DFT results

Formula, Space group, Theory, Result
Ag1 Ba1 Sn2 Zn1, I-4m2, r2SCAN meta-GGA, Sn 5s orbital occupancy per atom 1.6; DOS-weighted average of E − E_F over occupied Sn 5s states -7.42 eV; Sn 5p orbital occupancy per atom 3.6; DOS-weighted average of E − E_F over occupied Sn 5p states -2.41 eV
Rb2KOBr, P4/mmm, r2SCAN+rVV10, Rb 4p orbital occupancy per atom 6.0; mean energy of the filled rubidium 4p states measured from the valence band edge -11.69 eV; K 3p orbital occupancy per atom 6.0; mean energy of the filled potassium 3p states measured from the valence band edge -14.40 eV; O 2p orbital occupancy per atom 5.4; mean energy of the filled oxygen 2p states measured from the valence band edge -0.62 eV
AlTe (aluminium monotelluride), R-3m, r2SCAN+rVV10, Al 3p orbital occupancy per atom 1.9; Te 5s orbital occupancy per atom 1.7; mean energy of the filled tellurium 5s states measured from the valence band edge -11.64 eV; Te 5p orbital occupancy per atom 4.3; mean energy of the filled tellurium 5p states measured from the valence band edge -3.14 eV
In2 Pt4 Sr3, C2/m, r2SCAN meta-GGA, Pt 5d orbital occupancy per atom 9.3; DOS-weighted average of E − E_F over occupied Pt 5d states -2.94 eV; In 5s orbital occupancy per atom 1.4; DOS-weighted average of E − E_F over occupied In 5s states -5.95 eV; In 5p orbital occupancy per atom 2.4; DOS-weighted average of E − E_F over occupied In 5p states -2.85 eV
Ga4 La2 Ni3 Pt1, P-4m2, r2SCAN meta-GGA, Pt 5d orbital occupancy per atom 8.9; DOS-weighted average of E − E_F over occupied Pt 5d states -3.77 eV; Ga 4s orbital occupancy per atom 1.2; DOS-weighted average of E − E_F over occupied Ga 4s states -6.59 eV; Ga 4p orbital occupancy per atom 2.3; DOS-weighted average of E − E_F over occupied Ga 4p states -2.88 eV
Fe1 O24 Sb3 V6, R3, r2SCAN+U, Sb 5p orbital occupancy per atom 1.0; mean energy of the filled antimony 5p states measured from the valence band edge -4.90 eV; O 2p orbital occupancy per atom 4.9; mean energy of the filled oxygen 2p states measured from the valence band edge -2.10 eV
N1 Pt1 Ta1 V2, P4/mmm, r2SCAN meta-GGA, N 2p orbital occupancy per atom 4.1; DOS-weighted average of E − E_F over occupied N 2p states -6.42 eV
Cl6 In1 Na1 Tl2, I4/m, r2SCAN+rVV10, Cl 3p orbital occupancy per atom 5.5; mean energy of the filled chlorine 3p states measured from the valence band edge -1.38 eV
Y2RhGe2, P4/mbm, r2SCAN meta-GGA, Y 4d orbital occupancy per atom 2.1; DOS-weighted average of E − E_F over occupied Y 4d states -2.35 eV; Rh 4d orbital occupancy per atom 8.3; DOS-weighted average of E − E_F over occupied Rh 4d states -2.35 eV; Ge 4s orbital occupancy per atom 1.3; DOS-weighted average of E − E_F over occupied Ge 4s states -8.96 eV
Ag1 In3 Mg3 Pd2, P-62m, r2SCAN meta-GGA, In 5p orbital occupancy per atom 2.7; DOS-weighted average of E − E_F over occupied In 5p states -3.06 eV
Ag1 Au2 Cd2 Mg1 Y3, Amm2, r2SCAN meta-GGA, Cd 4d orbital occupancy per atom 9.9; DOS-weighted average of E − E_F over occupied Cd 4d states -9.03 eV
Cu1 La1 O3, Pnma, r2SCAN meta-GGA, La 5d orbital occupancy per atom 1.1; mean energy of the filled lanthanum 5d states measured from the valence band edge -3.09 eV; La 4f orbital occupancy per atom 0.2; mean energy of the filled lanthanum 4f states measured from the valence band edge -2.25 eV; Cu 3d orbital occupancy per atom 8.9; mean energy of the filled copper 3d states measured from the valence band edge -3.70 eV
Li8Mn2Pa2O11, P1, r2SCAN+U, Mn 3d orbital occupancy per atom 5.2; mean energy of the filled manganese 3d states measured from the valence band edge -2.63 eV; Pa 6d orbital occupancy per atom 1.7; mean energy of the filled protactinium 6d states measured from the valence band edge -4.39 eV; Pa 5f orbital occupancy per atom 1.6; mean energy of the filled protactinium 5f states measured from the valence band edge -2.83 eV
NiCr₂O₄ (nickel(II) chromite), Ima2, r2SCAN+U, Ni 3d orbital occupancy per atom 8.1; mean energy of the filled nickel 3d states measured from the valence band edge -3.69 eV; Cr 3d orbital occupancy per atom 4.1; mean energy of the filled chromium 3d states measured from the valence band edge -2.32 eV; O 2p orbital occupancy per atom 5.1; mean energy of the filled oxygen 2p states measured from the valence band edge -3.92 eV
SrLaGaO4, Cmcm, r2SCAN meta-GGA, Ga 4p orbital occupancy per atom 0.7; mean energy of the filled gallium 4p states measured from the valence band edge -3.30 eV; O 2p orbital occupancy per atom 5.0; mean energy of the filled oxygen 2p states measured from the valence band edge -1.47 eV
Gd1 In1 Te3 Zn1, Cmcm, r2SCAN+rVV10, Gd 5d orbital occupancy per atom 2.0; Gd 4f orbital occupancy per atom 7.1; mean energy of the filled gadolinium 4f states measured from the valence band edge -5.59 eV; Zn 3d orbital occupancy per atom 10; mean energy of the filled zinc 3d states measured from the valence band edge -7.43 eV; In 5s orbital occupancy per atom 1.9